DFT results

Calculations on the mean spectrum of 8 random O atoms in amorphous InGaZnO4 (cooled at 270 K/ps) (defect-free, quenched sample 2, 1 eV broadening, energy scale calibrated to ZnO's measured peak) with r2SCAN with a full core hole (remark: not checked against measurements; a learned potential made the glass) yield an O K-edge σ$_{abs}$ at peak 1 of 2 of 0.95 Mb and a X-ray absorption cross-section σ at the 2nd of 2 O K-edge peaks of 0.77 Mb.